Simulation summary

wurtzite GaN with 16.7% Mg and 16.7% Hf on the cation sublattice, stress-free, one quasi-random Ga32Mg8Hf8N48 cell, single domain; r2SCAN+rVV10 (remark: this method missed its lab check); piezoelectric charge coefficient (d33): 10.1 pm/V; piezoelectric charge coefficient (d31): -3.9 pm/V; piezoelectric charge coefficient (d15): -3.5 pm/V; d33,f (clamped film, along c): 6.58 pm/V
ZrO2 in the polar orthorhombic Pca2_1 structure with La replacing 6.25% of the cations and O vacancies on 1.56% (compensating) and 1.56% (uncompensated) of the O sites, stress-free, one quasi-random Zr30La2O62 cell, single domain, axis 1 the long one and 3 along the polarization as counted from fluorite; GGA-PBEsol (remark: not checked against measurements; the gap is narrow, which makes responses unsure); piezoelectric charge coefficient (d33): -3.5 pm/V; piezoelectric charge coefficient (d31): -1.7 pm/V; piezoelectric charge coefficient (d32): -3.7 pm/V; piezoelectric charge coefficient (d15): -3.7 pm/V; piezoelectric charge coefficient (d24): 9.2 pm/V; d33,f (clamped film, along c): -5.35 pm/V
ZrO2:(Sr,Ta) in the polar Pca2₁ phase, on 3.12% and 6.25% of cation sites respectively, stress-free, one quasi-random Zr29Ta2SrO64 cell, single domain, axis 1 the long one and 3 along the polarization as counted from fluorite; HSE06 (remark: not checked against measurements); piezoelectric charge coefficient (d33): -1.6 pm/V; piezoelectric charge coefficient (d31): -5.6 pm/V; piezoelectric charge coefficient (d32): -2.3 pm/V; piezoelectric charge coefficient (d15): -4.0 pm/V; piezoelectric charge coefficient (d24): 8.1 pm/V; d33,f (clamped film, along c): -3.79 pm/V
Hf0.5Zr0.5O2:(Lu,Ta) in the polar Pca2₁ phase, on 12.5% and 12.5% of cation sites respectively, stress-free, one quasi-random Hf12Zr12Lu4Ta4O64 cell, single domain, axis 1 the long one and 3 along the polarization as counted from fluorite; r²SCAN (remark: not checked against measurements); piezoelectric charge coefficient (d33): -1.8 pm/V; piezoelectric charge coefficient (d31): -5.3 pm/V; piezoelectric charge coefficient (d32): -2.0 pm/V; piezoelectric charge coefficient (d15): -4.3 pm/V; piezoelectric charge coefficient (d24): 7.8 pm/V; d33,f (clamped film, along c): -3.82 pm/V
HfO2:(In,Nb) in the polar Pca2₁ phase, on 6.25% and 6.25% of cation sites respectively, stress-free, one quasi-random Hf28In2Nb2O64 cell, single domain, axis 1 the long one and 3 along the polarization as counted from fluorite; HSE06 (remark: not checked against measurements); piezoelectric charge coefficient (d33): -1.7 pm/V; piezoelectric charge coefficient (d31): -6.0 pm/V; piezoelectric charge coefficient (d32): -1.2 pm/V; piezoelectric charge coefficient (d15): -4.4 pm/V; piezoelectric charge coefficient (d24): 5.9 pm/V; d33,f (clamped film, along c): -3.44 pm/V
Pca21-phase HfO2 with Si on 6.25% of cation sites, the Si dopants taking adjacent cation planes normal to the polar phase's c axis in succession, stress-free, Hf30Si2O64 cell, single domain, axis 1 the long one and 3 along the polarization as counted from fluorite; LDA (remark: not checked against measurements; uncertain, as one strain is very soft); piezoelectric charge coefficient (d33): -2.1 pm/V; piezoelectric charge coefficient (d31): -3.1 pm/V; piezoelectric charge coefficient (d32): -1.3 pm/V; piezoelectric charge coefficient (d15): -3.5 pm/V; piezoelectric charge coefficient (d24): 7.8 pm/V
wurtzite GaN with 4.17% Zn and 2.08% Ta on the cation sublattice, stress-free, one quasi-random Ga45Zn2TaN48 cell, single domain; GGA-PBEsol (remark: the same calculation in r2SCAN+rVV10 missed its lab check); piezoelectric charge coefficient (d33): 2.9 pm/V; piezoelectric charge coefficient (d31): -1.5 pm/V; piezoelectric charge coefficient (d15): -3.2 pm/V; d33,f (clamped film, along c): 2.15 pm/V
ZrO2:(La,Nb) in the polar Pca2₁ phase, on 12.5% and 12.5% of cation sites respectively, stress-free, one quasi-random Zr24La4Nb4O64 cell, single domain, axis 1 the long one and 3 along the polarization as counted from fluorite; LDA (remark: not checked against measurements; uncertain, as one strain is very soft); piezoelectric charge coefficient (d33): -3.1 pm/V; piezoelectric charge coefficient (d31): -5.0 pm/V; piezoelectric charge coefficient (d32): -2.7 pm/V; piezoelectric charge coefficient (d15): -3.2 pm/V; piezoelectric charge coefficient (d24): 19.4 pm/V
orthorhombic Pca2₁ HfO2 with Ce on 6.25% of cation sites, the dopants ordered in consecutive neighbouring cation planes perpendicular to the polar phase's b axis, stress-free, Hf30Ce2O64 cell, single domain, axis 1 the long one and 3 along the polarization as counted from fluorite; GGA-PBEsol (remark: not checked against measurements); piezoelectric charge coefficient (d33): -2.6 pm/V; piezoelectric charge coefficient (d31): -2.4 pm/V; piezoelectric charge coefficient (d32): -1.9 pm/V; piezoelectric charge coefficient (d15): -2.2 pm/V; piezoelectric charge coefficient (d24): 7.7 pm/V; d33,f (clamped film, along c): -4.00 pm/V
wurtzite AlN with 12.5% B and 12.5% Gd on the cation sublattice, stress-free, one quasi-random Al36B6Gd6N48 cell, single domain; LDA (remark: the same calculation in r2SCAN+rVV10 missed its lab check); piezoelectric charge coefficient (d33): 10.4 pm/V; piezoelectric charge coefficient (d31): -4.7 pm/V; piezoelectric charge coefficient (d15): -6.3 pm/V; d33,f (clamped film, along c): 5.93 pm/V
Hf0.5Zr0.5O2 (Pca2₁) doped with Ti at 25% of the cation sublattice, stress-free, one quasi-random Hf12Zr12Ti8O64 cell, single domain, axis 1 the long one and 3 along the polarization as counted from fluorite; LDA (remark: not checked against measurements); piezoelectric charge coefficient (d33): -2.6 pm/V; piezoelectric charge coefficient (d31): -5.8 pm/V; piezoelectric charge coefficient (d32): -2.8 pm/V; piezoelectric charge coefficient (d15): -6.7 pm/V; piezoelectric charge coefficient (d24): 11.9 pm/V; d33,f (clamped film, along c): -5.02 pm/V
wurtzite AlN with 4.17% Be and 4.17% Hf on the cation sublattice, stress-free, one quasi-random Al44Be2Hf2N48 cell, single domain; LDA (remark: the same calculation in r2SCAN+rVV10 missed its lab check); piezoelectric charge coefficient (d33): 7.3 pm/V; piezoelectric charge coefficient (d31): -2.9 pm/V; piezoelectric charge coefficient (d15): -3.0 pm/V; d33,f (clamped film, along c): 5.26 pm/V
wurtzite ZnO with In on 4.17% of the cation sites and compensating vacancies on 2.08% of the cation sites, stress-free, one quasi-random Zn45In2O48 cell, single domain; r2SCAN+rVV10 (remark: this method missed its lab check); piezoelectric charge coefficient (d33): 21.4 pm/V; piezoelectric charge coefficient (d31): -8.8 pm/V; piezoelectric charge coefficient (d15): -14.6 pm/V; d33,f (clamped film, along c): 10.99 pm/V
polar orthorhombic (Pca21) Hf0.5Zr0.5O2 with N on 1.56% of the anion sites and F on 1.56% of the anion sites, stress-free, one quasi-random Hf16Zr16O62NF cell, single domain, axis 1 the long one and 3 along the polarization as counted from fluorite; LDA (remark: not checked against measurements); piezoelectric charge coefficient (d33): -2.5 pm/V; piezoelectric charge coefficient (d31): -1.1 pm/V; piezoelectric charge coefficient (d32): -2.3 pm/V; piezoelectric charge coefficient (d15): -1.8 pm/V; piezoelectric charge coefficient (d24): 7.9 pm/V; d33,f (clamped film, along c): -3.71 pm/V
wurtzite AlN doped with 16.7% Sc on the cation sites, with the dopants aligned in continuous columns along the c axis, stress-free, Al40Sc8N48 cell, single domain; r²SCAN; piezoelectric charge coefficient (d33): 9.3 pm/V; piezoelectric charge coefficient (d31): -3.5 pm/V; piezoelectric charge coefficient (d15): -2.4 pm/V; d33,f (clamped film, along c): 6.49 pm/V
wurtzite AlN with Ca on 8.33% of the cation sites and Zr on 8.33% of the cation sites, stress-free, one quasi-random Al40Ca4Zr4N48 cell, single domain; r²SCAN (remark: the same calculation in r2SCAN+rVV10 missed its lab check); piezoelectric charge coefficient (d33): 8.6 pm/V; piezoelectric charge coefficient (d31): -3.5 pm/V; piezoelectric charge coefficient (d15): -3.5 pm/V; d33,f (clamped film, along c): 5.82 pm/V
Mg/O co-substituted wurtzite Al0.75Sc0.25N (2.08% of cation sites Mg, 2.08% of anion sites O), stress-free, one quasi-random Al35Sc12MgN47O cell, single domain; HSE06 (remark: the same calculation in r2SCAN+rVV10 missed its lab check); piezoelectric charge coefficient (d33): 16.1 pm/V; piezoelectric charge coefficient (d31): -6.0 pm/V; piezoelectric charge coefficient (d15): -2.6 pm/V; d33,f (clamped film, along c): 9.67 pm/V
w-GaN:Nd with Nd at 4.17% of cation sites, stress-free, one quasi-random Ga46Nd2N48 cell, single domain; HSE06 (remark: the same calculation in r2SCAN+rVV10 missed its lab check); piezoelectric charge coefficient (d33): 3.2 pm/V; piezoelectric charge coefficient (d31): -1.6 pm/V; piezoelectric charge coefficient (d15): -3.5 pm/V; d33,f (clamped film, along c): 2.29 pm/V
w-AlN:Fe with Fe at 16.7% of cation sites, stress-free, one quasi-random Al40Fe8N48 cell, single domain; r²SCAN (remark: the same calculation in r2SCAN+rVV10 missed its lab check; an electronic state is unsure); piezoelectric charge coefficient (d33): 5.2 pm/V; piezoelectric charge coefficient (d31): -2.2 pm/V; piezoelectric charge coefficient (d15): -2.2 pm/V; d33,f (clamped film, along c): 3.77 pm/V
wurtzite AlN with 12.5% Ga and 12.5% Lu on the cation sublattice, stress-free, one quasi-random Al36Ga6Lu6N48 cell, single domain; GGA-PBEsol (remark: the same calculation in r2SCAN+rVV10 missed its lab check); piezoelectric charge coefficient (d33): 8.6 pm/V; piezoelectric charge coefficient (d31): -3.6 pm/V; piezoelectric charge coefficient (d15): -3.7 pm/V; d33,f (clamped film, along c): 5.68 pm/V
w-AlN:Y with Y at 33.3% of cation sites, stress-free, one quasi-random Al32Y16N48 cell, single domain; HSE06 (remark: the same calculation in r2SCAN+rVV10 missed its lab check); piezoelectric charge coefficient (d33): 17.7 pm/V; piezoelectric charge coefficient (d31): -7.6 pm/V; piezoelectric charge coefficient (d15): -5.1 pm/V; d33,f (clamped film, along c): 9.48 pm/V
Al,Gd-codoped polar orthorhombic (Pca2_1) ZrO2 with Al on 3.12% and Gd on 3.12% of the cation sites and compensating vacancies on 1.56% of the O sites, stress-free, one quasi-random Zr30AlGdO63 cell, single domain, axis 1 the long one and 3 along the polarization as counted from fluorite; r²SCAN (remark: not checked against measurements); piezoelectric charge coefficient (d33): -2.1 pm/V; piezoelectric charge coefficient (d31): -4.7 pm/V; piezoelectric charge coefficient (d32): -2.5 pm/V; piezoelectric charge coefficient (d15): -3.9 pm/V; piezoelectric charge coefficient (d24): 11.0 pm/V; d33,f (clamped film, along c): -4.07 pm/V
HfO2 (Pca2₁) doped with Sn at 6.25% of the cation sublattice, stress-free, one quasi-random Hf30Sn2O64 cell, single domain, axis 1 the long one and 3 along the polarization as counted from fluorite; GGA-PBEsol (remark: not checked against measurements); piezoelectric charge coefficient (d33): -2.4 pm/V; piezoelectric charge coefficient (d31): -4.0 pm/V; piezoelectric charge coefficient (d32): -1.6 pm/V; piezoelectric charge coefficient (d15): -3.5 pm/V; piezoelectric charge coefficient (d24): 6.6 pm/V; d33,f (clamped film, along c): -4.01 pm/V
wurtzite AlN with Mg on 25% of the cation sites and Zr on 25% of the cation sites, stress-free, one quasi-random Al24Mg12Zr12N48 cell, single domain; HSE06 (remark: the same calculation in r2SCAN+rVV10 missed its lab check); piezoelectric charge coefficient (d33): 45.5 pm/V; piezoelectric charge coefficient (d31): -15.8 pm/V; piezoelectric charge coefficient (d15): -2.5 pm/V; d33,f (clamped film, along c): 20.56 pm/V